First-principles data

Compound  Space group  System  Functional  Result
CaI2  Pnnm  neutral Ca self-interstitial (Ca_i), 24-atom cell, Ca-rich growth conditions  PET-OMat-S (machine-learned potential)  ΔE_f 1.23 eV
coesite (SiO2)  C2/c  Al replacing Si (AlSi) (site 2 of 2), sublattice concentration 1/8  SevenNet-0 (machine-learned potential)  substitution energy 2.05 eV